DFT results

crystal	space group	case	method	ionization potential [eV]
InAlBP3(11-20)	P3m1	9.3 Å thin film	GGA-PBEsol	5.07
RbCaSb	-	slab cut parallel to the (100) plane, thickness ~11 Å, Mg replacing the outermost Ca atoms	vdW-DF3-opt2	3.90